Simulation summary

According to HSEsol, the orthorhombic MgScNi (001) surface in Cmcm, #63 (9.4-Å-thick slab) has a theoretical band-gap energy of 0.0 eV.
At the TM level, Ti8Si in I4/mmm shows a theoretical band-gap energy of 0.0 eV.
According to vdW-DF2, the tetragonal Tl2ZnSiTe4 (100) surface in I-42m, #121 (4.2-Å-thick slab) has a theoretical band-gap energy of 0.8 eV.
According to MGGAC, the hexagonal Nb2RuAl3 (10-10) surface in P63/mmc, #194 (13.4-Å-thick slab) has a theoretical band-gap energy of 0.0 eV.
At the LDA (VWN) level, tetragonal Cu4Sn in P4/nbm, #125 shows a theoretical band-gap energy of 0.0 eV.
At the HSE06 level, monoclinic InSbTe2 in P21/m, #11 shows a theoretical band-gap energy of 0.0 eV.
According to vdW-DF3-opt1, the (010) surface of Au4Cu2Zn3 in C2/m (7.6 Å film) has a theoretical band-gap energy of 0.0 eV.
At the PBEsol level, rhombohedral RbLi2YCl6 in R-3, #148 shows a theoretical band-gap energy of 5.2 eV.
According to r2SCAN+rVV10, monoclinic Nb2Cr3C2 in C2/m, #12 has a theoretical band-gap energy of 0.0 eV.
At the HSE12s level, the tetragonal Mg4CuZn (100) surface in I422, #97 (13.1-Å-thick slab) shows a theoretical band-gap energy of 0.0 eV.
At the HSE06 level, the (110) surface of Hf5Zn3 in P4/mmm (11.3 Å film) shows a theoretical band-gap energy of 0.0 eV.
At the PBEsol level, KLuO2 in P63/mmc shows a theoretical band-gap energy of 3.7 eV.
According to r2SCAN, a (100) film of BaZn2InSn (about 9 Å thick (on the ordered crystal's own axes), with Tl for the outermost In) has a theoretical band-gap energy of 0.0 eV.
At the HISS level, tetragonal Mg5Pd4Ni in P4/mmm, #123 shows a theoretical band-gap energy of 0.0 eV.
At the HSE06 level, the monoclinic Sc2Ge2Se5 (010) surface in Cm, #8 (5.5-Å-thick slab) shows a theoretical band-gap energy of 2.4 eV.
At the r2SCAN+SOC level, the tetragonal YRh2GaSi (100) surface in P4/nmm, #129 (8.1-Å-thick slab) shows a theoretical band-gap energy of 0.0 eV.